| crystal | symmetry | system | method | remark | formation enthalpy [eV] |
|---|---|---|---|---|---|
| Rb2GeF6 | P63mc | neutral Ge vacancy, 36-atom cell, from the pure elements | r2SCAN+D3(BJ)-ATM | doubtful: it includes the strain energy of another functional's geometry | 15.5 |
| NbMoS2Se2 | P-6m2 | neutral Se-on-Mo antisite, 24-atom cell, from the pure elements | r2SCAN+D3(BJ) | - | 5.1 |
| monoclinic Au<sub>4</sub>In<sub>3</sub>Sb<sub>2</sub>Sn<sub>3</sub> | Cm, #8 | neutral Sb<sub>Au</sub> center (next to 5 In and 3 Sb), vs. pure elements, 36 atoms/cell | GGA-PBEsol | - | 1.3 |
| hexagonal LaO<sub>3</sub>Y | P-6m2, #187 | neutral V<sub>O</sub> center, vs. pure elements, 30 atoms/cell | SevenNet-0 (machine-learned potential) | - | 5.3 |
| La2PdCu3Ge4 | P-4m2 | neutral Ge vacancy (site 2 of 3), 30-atom cell, from the pure elements | MACE-MPA-0 (machine-learned potential) | - | 1.2 |
| TiTaCN | R3m | neutral C vacancy, 28-atom cell, from the pure elements | GGA-PBEsol | - | 1.2 |
| rhombohedral Ca<sub>4</sub>ScTe<sub>8</sub>Y<sub>3</sub> | R-3m, #166 | neutral Ca<sub>Te</sub> center (next to 3 Ca, 1 Sc and 2 Y), vs. pure elements, 32 atoms/cell | GGA-PBEsol | - | 4.7 |
| CaTi2O4-type Cr<sub>2</sub>FeO<sub>4</sub> | - | neutral Cr<sub>Fe</sub> center, vs. pure elements, 42 atoms/cell | HSE06 hybrid DFT | doubtful: it includes the strain energy of another functional's geometry | -0.6 |
| trigonal C<sub>4</sub>Nb<sub>2</sub>SiTa | P3m1, #156 | neutral V<sub>Ta</sub> center, vs. pure elements, 32 atoms/cell | HSE06 hybrid DFT | doubtful: it includes the strain energy of another functional's geometry | 4.2 |
| tetragonal As<sub>3</sub>Pd<sub>4</sub>SbSr<sub>2</sub> | P-4m2, #115 | neutral Sb<sub>Pd</sub> center (site 1 of 3), vs. pure elements, 30 atoms/cell | GGA-PBEsol | - | 1.4 |
| monoclinic AlAs<sub>5</sub>In<sub>6</sub>P<sub>2</sub> | Cm, #8 | neutral Al<sub>P</sub> center (next to 4 In), vs. pure elements, 42 atoms/cell | MACE-MPA-0 (machine-learned potential) | - | 1.5 |
| triclinic As<sub>2</sub>OS<sub>2</sub> | P1, #1 | neutral V<sub>O</sub> center (site 2 of 2), vs. pure elements, 30 atoms/cell | r2SCAN+rVV10 | - | 2.8 |